Crystal  Space group  Case  Functional  Result
wurtzite AlN  P63mc  Hf on Al's site next to Zr on Al's site, charge -1, spin 1/2, about Cs symmetry, nucleus: Al with 4 N at 1.80 to 1.92 Å, 3.22 Å from the atom with the most spin, mean of 2 alike  DFT-HSE06  ²⁷Al CQ -4.96 MHz; EFG asymmetry parameter η 0.63; site spin magnetisation (Voronoi-cell integration) 0.006 electrons; local s-channel spin population (PAW-sphere projection) 0.003 electrons; p-projected spin magnetization within the atom's PAW sphere 0.002 electrons; d-orbital spin population in the atom's PAW sphere 0.001 electrons
alpha-Al2O3  R-3c  Y on Al's site next to Y on Al's site, charge -1, spin 1/2, about C1 symmetry, nucleus: Al with 6 O at 1.79 to 2.05 Å, 4.91 Å from the atom with the most spin  r2SCAN on HSE06 geometries  ²⁷Al CQ -11.7 MHz; site spin magnetisation (Voronoi-cell integration) 0.009 electrons